Simulation summary

rhombohedral Ni2PdCo5 (R3m); r²SCAN; calculated band gap 0.00 eV
orthorhombic SnTa3Si (Cmmm); PET-OMat-S (machine-learned potential); shear modulus (Hill average) 74.14 GPa; Young's modulus (Hill average) 194.5 GPa; Poisson's ratio (Hill average) 0.312; longitudinal speed of sound in a polycrystal 4.595 km/s; transverse speed of sound in a polycrystal 2.404 km/s; elastic Debye temperature 306.3 K